Calculated properties

Within PBE, Sn2Ge3 (R-3m, #166) ((0001) in-plane biaxial strain of -0.8%) is found to have an out-of-plane strain normal to (0001) of 0.365 %.